At the HSE06 on r²SCAN geometries level, AlSb (F-43m) with a substitutional tin concentration of 1.1×10²¹ cm⁻³ (6.25% of the aluminum sublattice) (periodic array of neutral dopants, at the undoped r2SCAN+rVV10 lattice, no spin-orbit coupling) (remark: not checked against measurements; unreliable, as the coarse k-mesh may polarize the carriers falsely; its carriers are neither clearly free nor bound) shows a valence-band-edge spin splitting ΔEv (minority − majority) of 0.017 eV.